{"compound": "(11-20) rhombohedral Cd3Hg2STe4 surface", "space_group": "R3m", "system": "d_slab = 4.5 Å", "method": "PBEsol", "electron affinity [eV]": 3.6}